otherwise saturated Cl/Si(001)-(2×1) surface, reaction SiCl4(g) → SiCl3* + Cl* (dissociative adsorption) at the two atoms of one dimer (bare Si and bare Si), 2.36 nm² cell | RPBE//r²SCAN+rVV10 (remark: not checked against measurements) | binding energy of the reactant to the surface (negative if bound): 0.40 eV | energy of reaction from isolated reactants to product: -0.62 eV
a-Al2O3 surface, no adsorbates, ligand transfer O* + Hacac → O-H* + acac*, which hands acac to a top Al atom (originally bonded to 3 O), 1.11 nm² cell | ωB97M-V//r²SCAN+rVV10 (remark: not checked against measurements; one patch of a glass that a learned potential made) | adsorption energy E_ads prior to reaction, with negative values for exothermic adsorption: -1.95 eV | E(product) − E(separated reactants): -2.82 eV | reaction energy (from the separated reactants to the product, in the surface's lowest form found): -3.22 eV
4H-SiC(000-1) with bilayer-height steps and H termination away from the reaction site, reaction NH3(g) → NH2* + H* (dissociative adsorption; NH2 goes to the Si atom and H to the C atom) at an atom of a step's edge and a top atom bonded to it (bare Si and bare C), 2.62 nm² cell | r²SCAN+rVV10 (remark: not checked against measurements) | E_ads of the unreacted molecule (negative = bound): -1.45 eV | energy of the product relative to the separated reactants: -3.32 eV
α-cristobalite SiO2(101) with 4.9 single silanols per nm², reaction Zn-O-H* + Hf(NMe2)4 → Zn-O-Hf(NMe2)3* + HNMe2 (next cycle's ligand exchange; following O-H* + ZnMe2 → O-ZnMe* + CH4 and then O-ZnMe* + H2O → O-Zn(OH)* + CH4; the grafted Zn is bonded to one O and one OH of the surface), 1.63 nm² cell | r²SCAN+rVV10 (remark: not checked against measurements) | E_ads of the unreacted molecule (negative = bound): -2.07 eV | reaction energy ΔE, separated reactants → separated products: -1.51 eV | E_rxn with the gaseous product still adsorbed, relative to the separated reactants: -2.82 eV | E_des of the gaseous product: 1.31 eV
otherwise H-saturated Ge(001)(2×1), reaction SnH4(g) → SnH3* + H* (dissociative adsorption) at the two atoms of one dimer (bare Ge and bare Ge), 2.56 nm² cell | RPBE//r²SCAN+rVV10 (remark: not checked against measurements) | E_ads of the unreacted molecule (negative = bound): 0.16 eV | energy of the product relative to the separated reactants: -1.28 eV
Si0.5Ge0.5(100) (2×1) reconstruction with one H on each atom of the dimers, etch step (*Ge)2(*SiH)GeH + HCl(g) → (*Ge)2(*SiH)GeCl + H2(g) (HCl replacing H), 1.22 nm² cell | ωB97M-V//r²SCAN+rVV10 with a CCSD(T) cluster correction (remark: not checked against measurements; one random arrangement of the alloy) | adsorption energy E_ads prior to reaction, with negative values for exothermic adsorption: -0.21 eV | overall reaction energy, separated reactants to separated products: -0.59 eV | energy change from the separated reactants to the products as adsorbed, desorption not included: -0.65 eV | desorption energy (E_des) of the gas-phase product: 0.05 eV
clean Si0.75Ge0.25(001)-2×1, strained to the lattice of Si (−1.0%), reaction Si2H6(g) → Si2H5* + H* (dissociative adsorption) at the two atoms of one dimer (bare Si and bare Si), 2.36 nm² cell | RPBE//r²SCAN+rVV10 (remark: not checked against measurements; one random arrangement of the alloy) | E_ads of the unreacted molecule (negative = bound): 0.21 eV | energy of the product relative to the separated reactants: -1.50 eV
hydroxylated (-111) surface of monoclinic HfO2, bearing 2.3 terminal and 2.3 bridging OH groups per square nanometre, reaction O-H* + Ru(EtCp)(dmpd) → O-Ru(EtCp)* + Hdmpd (first ligand exchange; dmpd = 2,4-dimethylpentadienyl), 1.31 nm² cell | HSE06-D3(BJ)//r²SCAN+rVV10 (remark: not checked against measurements) | E_ads of the unreacted molecule (negative = bound): -1.30 eV | reaction energy ΔE, separated reactants → separated products: 1.13 eV | E_rxn at the most stable site found (separated products vs. separated reactants): 0.01 eV | E_rxn with the gaseous product still adsorbed, relative to the separated reactants: -0.53 eV | E_des of the gaseous product: 1.66 eV
fluorinated rutile TiO2(110) surface with 5.2 terminal and 5.2 bridging F atoms per nm², etch step *TiF2 + HF(g) → *TiF2-F + H (on 1 O) (HF splitting its H-F bond), at a site where one Ti atom starts bonded to O at 1.86, O at 1.90, O at 1.90, O at 2.02, F at 1.97, F at 1.97 Å, 1.15 nm² cell | ωB97M-V//r²SCAN+rVV10 (remark: not checked against measurements; sensitive to the slab's thickness; the surface is metastable, as it has a lower form) | adsorption energy E_ads prior to reaction, with negative values for exothermic adsorption: -0.25 eV | E(product) − E(separated reactants): 0.55 eV
β-Si3N4(0001) surface with 6.0 NH2/nm² and 6.0 NH/nm², reaction N-Hf(NEtMe)3* + N2H4 → N-Hf(NEtMe)2(NHNH2)* + HNEtMe (co-reactant's ligand exchange; following N-H* + Hf(NEtMe)4 → N-Hf(NEtMe)3* + HNEtMe; the grafted Hf is bonded to one NH and one NH2 of the surface), 1.50 nm² cell | ωB97M-V//r²SCAN+rVV10 (remark: not checked against measurements) | E_ads of the unreacted molecule (negative = bound): -0.76 eV | reaction energy ΔE, separated reactants → separated products: -0.11 eV | E_rxn at the most stable site found (separated products vs. separated reactants): -0.40 eV | E_rxn with the gaseous product still adsorbed, relative to the separated reactants: -0.31 eV | E_des of the gaseous product: 0.21 eV
AlF3 in amorphous form, ligand transfer F* + Si(CH3)4 → CH3* + SiF(CH3)3, which hands CH3 to a top Al atom (originally bonded to 5 F), 1.39 nm² cell | HSE06-D3(BJ)//r²SCAN+rVV10 (remark: not checked against measurements; one site of one small amorphous model) | adsorption energy E_ads prior to reaction, with negative values for exothermic adsorption: -0.71 eV | overall reaction energy, separated reactants to separated products: 0.24 eV | energy change from the separated reactants to the products as adsorbed, desorption not included: -0.07 eV | desorption energy (E_des) of the gas-phase product: 0.31 eV
(NH2 + H)/AlN(10-10) at a coverage of one NH2 on each surface Al and one H on each surface N, reaction N-AlMe2* + N → N-AlMe(CH2)* + NH (hydrogen abstraction by a radical; following N-H* + AlMe3 → N-AlMe2* + CH4; the grafted Al is bonded to one N and one NH2 of the surface), 0.93 nm² cell | r²SCAN+rVV10 (remark: not checked against measurements; no other adsorption site was searched) | binding energy of the reactant to the surface (negative if bound): -0.10 eV